When CsNa2SbSe4 (I-42m) is calculated with r2SCAN, the formation enthalpy is -0.96 eV/atom.
When Ga2Al3As4Sb (Imm2, #44) is calculated with r2SCAN, the formation enthalpy is -0.48 eV/atom.
We ran SevenNet-l3i5 (machine-learned potential) on Ta3Nb2Rh (P4/mmm, #123) and found that its formation enthalpy is -0.23 eV/atom.
We ran PBEsol on Hf4Ir3RhPt4Zn4 (P-43m, #215) and found that its formation enthalpy is -0.77 eV/atom.
When GaAl4B3Sb8 (Cm, #8) is calculated with LDA (remark: doubtful: it includes the strain energy of another functional's geometry), the formation enthalpy is 0.21 eV/atom.
We ran r2SCAN on Fe4CoPb2 (R-3m) (remark: doubtful: it includes the strain energy of another functional's geometry) and found that its formation enthalpy is 0.38 eV/atom.
When MgCuAs (I4_1md, #109) is calculated with r2SCAN-L (remark: doubtful: it includes the strain energy of another functional's geometry), the formation enthalpy is -0.21 eV/atom.
When full-Heusler ZrCo2Ga (Fm-3m, #225) is calculated with OFR2, the formation enthalpy is -0.47 eV/atom.
When Na4Li4HfTiO8 (P-1, #2) is calculated with LAK (remark: doubtful: it includes the strain energy of another functional's geometry), the formation enthalpy is -2.56 eV/atom.
We ran PBEsol+D3 on SnZnTe2 (P3m1) and found that its formation enthalpy is -0.08 eV/atom.
When Sn2HfO4 (P42/mbc) is calculated with r2SCAN+D3(BJ)-ATM, the formation enthalpy is -2.37 eV/atom.
We ran PET-OMat-S+D3(BJ) (machine-learned potential) on Hg4SSeTe2 (P1, #1) and found that its formation enthalpy is -0.12 eV/atom.